Relaxed structures from a DFT study of a Si dangling bond (backed by three O) near the interface of SiO2 on the polar faces of 4H-SiC

They can include metastable forms and reference structures, such as a clean host or a free molecule. Learned potentials proposed many of the starting structures, and made any amorphous part.

A reaction's end (C91H9O63SSi120, net moment 1 μB), relaxed in HSE06:
284
Lattice="11.0972 0 0 -0.4268 11.089 0 -0.8096 0.6209 25.9901" pbc="T T T"
C 4.05 4.631 0.514
C 3.158 7.624 0.637
C 7.955 1.046 0.744
C 4.929 1.631 0.659
C 0.959 5.299 0.732
C 6.147 6.862 0.714
C 8.265 9.031 0.712
C 10.843 0.114 0.779
C 1.879 2.381 0.772
C 10.005 3.051 0.803
C 7.024 3.89 0.79
C 9.175 6.068 0.818
C 0.174 8.29 0.815
C 5.297 9.816 0.791
C 2.31 10.561 0.771
Si 3.621 2.896 1.243
Si 2.743 5.85 1.179
Si 5.727 5.128 1.302
Si 4.867 8.085 1.34
Si 7.026 10.327 1.281
Si 1.452 0.662 1.392
Si 6.589 2.176 1.363
Si 0.599 3.579 1.396
Si 8.729 4.32 1.402
Si -0.234 6.585 1.446
Si 7.844 7.322 1.359
Si 1.887 8.819 1.353
Si 9.973 9.5 1.387
Si 4.027 11.042 1.372
Si 9.625 1.365 1.51
C 2.744 5.843 3.13
C 6.588 2.153 3.246
C 3.615 2.898 3.169
C 5.72 5.112 3.202
C 7.868 7.321 3.24
C 4.87 8.073 3.223
C 1.899 8.806 3.239
C 7.027 10.314 3.198
C 4.029 11.037 3.249
C 1.462 0.669 3.269
C 9.595 1.389 3.342
C 0.613 3.61 3.272
C 8.729 4.358 3.272
C -0.228 6.573 3.297
C 9.993 9.522 3.266
Si 5.303 3.389 3.849
Si 2.336 4.126 3.826
Si 4.441 6.342 3.827
Si 6.584 8.573 3.839
Si 6.164 0.43 3.867
Si 3.179 1.18 3.862
Si 0.205 1.897 3.927
Si 8.292 2.634 3.897
Si 10.439 4.845 3.897
Si 7.43 5.596 3.859
Si 1.491 7.073 3.855
Si 9.575 7.805 3.893
Si 3.6 9.308 3.87
Si 0.612 10.027 3.885
Si 8.719 10.751 3.905
C 5.308 3.384 5.747
C 2.339 4.128 5.735
C 7.436 5.599 5.748
C 4.448 6.346 5.729
C 1.49 7.075 5.749
C 6.585 8.569 5.737
C 6.165 0.42 5.757
C 3.18 1.176 5.762
C 0.196 1.899 5.799
C 8.291 2.635 5.774
C 10.438 4.851 5.773
C 9.58 7.81 5.773
C 3.603 9.307 5.762
C 0.617 10.032 5.777
C 8.719 10.757 5.782
Si 1.478 0.671 6.404
Si 9.574 1.398 6.387
Si 6.58 2.141 6.379
Si 3.608 2.896 6.388
Si 0.636 3.631 6.382
Si 8.722 4.364 6.374
Si 5.724 5.114 6.361
Si 2.759 5.847 6.383
Si -0.22 6.581 6.371
Si 7.859 7.331 6.362
Si 4.88 8.07 6.371
Si 1.903 8.8 6.39
Si 10.006 9.534 6.4
Si 7.01 10.281 6.397
Si 4.032 11.029 6.392
C 8.728 4.363 8.25
C 5.722 5.118 8.243
C -0.214 6.587 8.245
C 7.858 7.339 8.236
C 1.477 0.676 8.292
C 9.573 1.396 8.257
C 6.577 2.132 8.26
C 3.611 2.891 8.285
C 0.643 3.633 8.258
C 2.757 5.847 8.279
C 4.884 8.069 8.265
C 1.905 8.802 8.278
C 10.008 9.541 8.281
C 7.01 10.286 8.287
C 4.032 11.027 8.287
Si 10.038 3.112 8.847
Si 6.988 3.864 8.835
Si 9.16 6.121 8.822
Si 7.871 0.924 8.916
Si 4.879 1.658 8.94
Si 1.908 2.407 8.924
Si 4.031 4.614 8.918
Si 1.051 5.352 8.909
Si 6.161 6.837 8.888
Si 3.187 7.571 8.915
Si 0.195 8.306 8.898
Si 8.293 9.052 8.901
Si 5.305 9.789 8.921
Si 2.329 10.528 8.914
Si -0.667 11.273 8.905
C 10.051 3.101 10.705
C 6.98 3.856 10.684
C 9.161 6.128 10.668
C 7.875 0.931 10.824
C 1.908 2.417 10.828
C 4.037 4.616 10.824
C 1.052 5.349 10.816
C 6.164 6.837 10.783
C 3.192 7.574 10.819
C 0.192 8.301 10.784
C 8.292 9.053 10.793
C 5.307 9.79 10.824
C 2.325 10.531 10.799
C -0.67 11.283 10.794
C 4.877 1.658 10.867
Si 8.73 4.362 11.087
Si 1.471 0.683 11.403
Si 9.585 1.434 11.449
Si 6.603 2.174 11.45
Si 5.769 5.1 11.391
Si -0.258 6.567 11.39
Si 7.88 7.306 11.383
Si 1.894 8.805 11.412
Si 10.012 9.55 11.386
Si 7.017 10.287 11.437
Si 3.6 2.909 11.503
Si 0.602 3.628 11.453
Si 2.764 5.85 11.453
Si 4.901 8.067 11.464
Si 4.019 11.005 11.476
C 8.738 4.346 12.81
C 1.476 0.685 13.258
C 5.817 5.091 13.272
C -0.283 6.537 13.288
C 7.902 7.276 13.276
C 1.875 8.802 13.282
C 10.016 9.566 13.251
C 7.018 10.289 13.325
C 9.582 1.462 13.422
C 6.619 2.19 13.38
C 0.562 3.633 13.403
C 2.785 5.866 13.358
C 4.921 8.062 13.407
C 4.017 10.987 13.395
C 3.583 2.932 13.468
Si 10.193 4.8 13.837
Si 7.64 5.445 13.788
Si 9.599 7.82 13.829
Si 8.356 2.89 13.868
Si 4.555 6.306 13.928
Si 1.421 7.079 13.89
Si 0.616 10.052 13.872
Si 8.73 10.784 13.918
Si 6.166 0.441 13.957
Si 3.161 1.154 13.957
Si 0.224 1.88 13.985
Si 5.351 3.428 13.973
Si 2.241 4.205 14.04
Si 6.67 8.535 13.96
Si 3.552 9.221 14.023
C 8.722 4.416 15.125
H 1.263 7.151 15.338
O 9.556 7.949 15.456
O 0.666 10.217 15.516
O 8.747 10.524 15.546
O 6.043 0.476 15.569
O 2.952 1.029 15.586
O 0.428 1.662 15.644
O 5.52 3.655 15.605
O 4.785 6.171 15.559
O 7.015 8.569 15.588
O 3.303 8.937 15.634
O 1.966 4.5 15.654
Si 8.515 9.014 16.113
Si 1.526 0.545 16.206
H 8.709 4.453 16.21
Si 5.166 4.93 16.541
Si 6.227 0.769 17.131
H 10.39 1.721 17.059
Si 2.375 5.134 17.095
O 2.452 6.75 17.112
Si 3.076 8.257 17.101
O 7.442 1.814 17.301
O 3.85 4.561 17.4
O 6.212 5.325 17.706
O 8.833 8.953 17.67
O 4.892 1.445 17.764
O 4.544 8.253 17.756
O 6.127 10.425 17.812
O 1.218 11.492 17.805
O 10.004 1.491 17.914
O 2.068 9.092 18.052
O 1.481 4.58 18.33
Si 8.617 2.146 18.357
O 8.775 3.767 18.462
Si 5.614 9.102 18.6
O 8.967 6.471 18.675
Si 8.435 7.991 18.899
Si 1.482 10.324 18.923
O 6.832 8.116 18.973
Si 4.531 2.222 19.142
O 2.962 2.588 19.241
Si 5.905 5.039 19.31
O 5.441 3.507 19.394
Si 8.752 5.055 19.442
Si 1.832 3.657 19.636
H 3.584 6.19 19.744
O 0.085 10.031 19.665
O 8.169 1.458 19.753
O 4.932 9.646 19.942
O 7.293 5.156 20.123
O 2.534 10.668 20.124
O 0.489 2.93 20.172
O 9.085 8.567 20.244
O 4.934 1.213 20.324
S 4.726 6.385 20.406
O 9.839 4.837 20.607
Si 4.072 10.789 20.656
Si -0.995 9.679 20.811
O 2.348 4.571 20.891
Si 8.654 1.143 21.256
Si -0.53 3.555 21.282
O 9.233 10.959 21.291
H 3.084 8.328 21.619
O 9.499 2.447 21.727
O 1.022 6.639 21.779
O -0.23 8.997 22.067
O 7.334 0.913 22.183
Si 1.61 5.184 22.2
O 4.513 10.67 22.21
O 0.372 4.154 22.506
Si 0.19 7.615 22.767
Si 5.615 11.516 23.058
O 9.957 6.791 23.229
O 2.5 5.44 23.525
O 5.216 1.555 23.837
O 1.149 7.902 24.044
O 8.813 4.463 24.132
O 9.741 2.033 24.337
O 4.142 3.696 24.252
O 5.051 6.001 24.323
O 3.929 8.199 24.295
O 6.667 8.245 24.305
O 2.359 10.116 24.347
O 6.163 10.649 24.292
O 2.625 1.585 24.384
O 8.706 10.376 24.36
O -0.01 11.262 24.351
Si 9.576 5.876 24.496
Si 3.669 5.162 24.617
Si 4.082 2.198 24.763
Si 5.306 7.517 24.838
Si 2.429 8.564 24.778
Si 7.308 9.673 24.848
Si 1.49 11.328 24.919
Si 9.622 11.633 24.907
Si 8.784 3.123 25.07
O -0.112 5.667 25.312
O 7.434 2.145 25.359
O 8.543 6.765 25.378
H 0.988 3.01 25.668
H 6.244 4.498 25.686
H -0.655 8.866 25.711
H 4.459 10.449 25.688
